Calculations on gaseous RhH(PF3) (name: hydrido(trifluorophosphine)rhodium) with ωB97M-V//ωB97X-D3(BJ) yield a Rh 5s AO contribution to the excess-electron MO (optimized anion) of 44 %, a Rh 4d AO contribution to the excess-electron MO (optimized anion) of 43 %, a H 1s AO contribution to the excess-electron MO (optimized anion) of 10 % and a root-mean-square radius of the excess electron's orbital at the optimized anion geometry of 1.7 Å.

With ωB97M-V//ωB97X-D3(BJ), we obtain for gaseous RhH (name: rhodium monohydride) a Rh 5s AO contribution to the excess-electron MO (optimized anion) of 67 %, a Rh 4d AO contribution to the excess-electron MO (optimized anion) of 31 % and a root-mean-square radius of the excess electron's orbital at the optimized anion geometry of 2.2 Å.

Calculations on gaseous Rh(acac) (name: (acetylacetonato)rhodium) with ωB97M-V//ωB97X-D3(BJ) (remark: a ground state's spin is unsure; spin-contaminated) yield a Rh 5s AO contribution to the excess-electron MO (optimized anion) of 55 %, a Rh 4d AO contribution to the excess-electron MO (optimized anion) of 40 %, a fraction of the excess-electron orbital not spanned by the occupied free-atom shells at the anion equilibrium geometry of 5 % and a root-mean-square radius of the excess electron's orbital at the optimized anion geometry of 2.1 Å.

With ωB97M-V//ωB97X-D3(BJ), we obtain for gaseous Rh(CO) (name: carbonylrhodium) a Rh 5s AO contribution to the excess-electron MO (optimized anion) of 52 %, a Rh 4d AO contribution to the excess-electron MO (optimized anion) of 43 % and a root-mean-square radius of the excess electron's orbital at the optimized anion geometry of 1.9 Å.